Calculated properties

PbIn<sub>2</sub>GeO<sub>4</sub> (space group P-3m1) (4 GPa) was studied in PET-OMAD-S (machine-learned potential), where its cell volume per atom equals 15.2 A^3/atom.